Computed values

- InS2H [No. 31]: r2SCAN ΔEf -0.53 eV/atom
- CoRu2Ga3Ge2 [P-1]: r2SCAN ΔEf -0.28 eV/atom
- Zr2P3S [No. 99]: r2SCAN+rVV10 ΔEf -1.28 eV/atom
- Zn2Cd5Ba [No. 71]: r2SCAN ΔEf -0.21 eV/atom